According to DFT (r2SCAN), Mg6IrV11O36 (space group Cm) has an incompressibility of 78 GPa.
According to DFT (r2SCAN), a (100)-oriented surface of Li2NiMn3O8 (space group P4332) (terminated at a different atomic plane) has a surface energy σ of 1.4 J m-2.
At the DFT (r2SCAN) level, a neutral vacancy on the O sublattice (V_O) in Cu13Ta3Nb9O36 (space group P1) (O-rich limit) shows an E_f of 4.3 eV.
At the DFT (r2SCAN) level, MgMnN2 (space group I-42d) shows a calculated density of 3.86 g cm⁻³, a formation energy with respect to competing phases of 253 meV atom⁻¹, a cohesive energy of 4.23 eV atom⁻¹ and a DOS at the Fermi level of 0.35 per eV per atom.
At the DFT (r2SCAN) level, the (100) surface of CaZrN2 (space group I41/amd) shows a surface energy σ of 0.9 J m-2.
According to DFT (r2SCAN), Ti5ON4 (space group Immm) has a crystal elongation from the Wulff construction of 1.02, an equilibrium crystal shape (ECS) flatness of 1.02, a mean surface energy of the equilibrium morphology of 1.42 J m-2, an E_f of a 5 nm nanoparticle of -1.958 eV atom⁻¹ and a sphericity of the Wulff shape of 0.83.
At the DFT (r2SCAN) level, PtV2O6 (space group P-1) shows a calculated density of 6.19 g cm⁻³, a formation energy with respect to competing phases of 30 meV atom⁻¹ and a cohesive energy of 5.57 eV atom⁻¹.
According to r²SCAN+rVV10, SrCa2Cd2S5 (space group R3m) has a calculated density of 4.09 g cm⁻³, a formation energy with respect to competing phases of 46 meV atom⁻¹ and a cohesive energy of 4.19 eV atom⁻¹.